{"compound": "V2FeO6", "space_group": "C2/c", "method": "r²SCAN+U and HSE06", "clamped-ion dielectric permittivity ε(∞)": 4.30, "phonon contribution to the static permittivity": 4.66, "index of refraction": 2.07, "birefringence": 0.051, "reflectivity below the band gap": 0.122, "electronic contribution to the polarizability [Å³ per formula unit]": 15.4}
{"compound": "Ga3AsTeSe2", "space_group": "Cm", "method": "r²SCAN+rVV10", "constant-volume specific heat (Cv, 298 K) [J/g·K]": 0.289}
{"compound": "ZnSr2O3", "space_group": "C2/c", "method": "r²SCAN", "rms vibrational amplitude of strontium along a single axis at T = 298 K [angstrom]": 0.087, "rms vibrational amplitude of zinc along a single axis at T = 298 K [angstrom]": 0.078, "rms vibrational amplitude of oxygen along a single axis at T = 298 K [angstrom]": 0.099}
{"compound": "Tm2CuS2O14Te2", "space_group": "P-1", "method": "r²SCAN", "shortest S–O distance [angstrom]": 1.46, "shortest Te–O distance [angstrom]": 1.88, "shortest Cu–O distance [angstrom]": 1.94, "shortest Tm–O distance [angstrom]": 2.22}
{"compound": "Lu2Si2O7", "space_group": "P2_1/c", "system": "conduction electrons", "method": "r²SCAN + spin-orbit coupling", "absolute Seebeck coefficient S(T = 300 K) at doping level N = 1e+18 cm⁻³ [μV/K]": -396, "absolute Seebeck coefficient S(T = 300 K) at doping level N = 1e+19 cm⁻³ [μV/K]": -206, "absolute Seebeck coefficient S(T = 300 K) at doping level N = 1e+20 cm⁻³ [μV/K]": -65}
{"compound": "Sr(ClO3)2", "space_group": "Fdd2", "method": "r²SCAN", "NLO coefficient d_powder [pm/V]": 0.28, "d_max for E(2ω) ∥ E(ω) [pm/V]": 0.55, "nonlinear optical Miller delta δ_M [pm/V]": 0.074}
{"compound": "CuEuTeO6", "space_group": "P-31c", "method": "r²SCAN", "remark": "without LO-TO splitting", "highest optical phonon frequency at Γ [cm^-1]": 702}
{"compound": "WH", "space_group": "P63/mmc", "system": "electrons", "method": "r²SCAN + spin-orbit coupling", "remark": "The undoped crystal's own electrons and holes change the coefficient by 10 μV/K or more up to 10²¹ per cm³ at 300 K, up to 10²¹ at 600 K and up to 10²¹ at 900 K, and the second set's often at heavier doping and lower temperature too. Those values, of which some even have their sign reversed, hang on the overlap, and on giving electrons and holes the same relaxation time. r2SCAN can close a real gap", "absolute Seebeck coefficient S(T = 600 K) at doping level N = 1e+18 cm⁻³ [μV/K]": 2, "absolute Seebeck coefficient S(T = 600 K) at doping level N = 1e+19 cm⁻³ [μV/K]": 2, "absolute Seebeck coefficient S(T = 600 K) at doping level N = 1e+20 cm⁻³ [μV/K]": 1, "absolute Seebeck coefficient S(T = 600 K) at doping level N = 1e+21 cm⁻³ [μV/K]": -1}